Crystal & Space group & Theory & Remark & Magnetic moment per atom [μB/atom] \\
\hline
tetragonal tantalum osmium iridium germanide Ta$_{2}$OsIrGe$_{2}$ & P-4m2 & PBE & - & 0.00 \\
monoclinic lanthanum copper ruthenium oxide La$_{2}$CuRuO$_{6}$ & P2$_{1}$/m & r2SCAN & the magnetic order is undecided & 0.00 \\
hexagonal rubidium cobalt oxide RbCo$_{4}$O$_{8}$ & P6$_{3}$/mmc & r2SCAN & the magnetic order is undecided & 0.08 \\
monoclinic Co$_{2}$TeO$_{6}$ & P2 & r2SCAN+U & - & 0.00 \\
monoclinic Ra$_{3}$BaSi$_{2}$O$_{4}$ & P2$_{1}$/m & r2SCAN & - & 0.00 \\
Ba5Lu2Hf5O18 & P3 & HSE06 & - & 0.00 \\
double perovskite Ba$_{2}$InSbO$_{6}$ & - & r2SCANh & - & 0.00 \\
orthorhombic cesium rubidium oxide CsRbO$_{2}$ & C222$_{1}$ & r2SCAN & - & 0.00 \\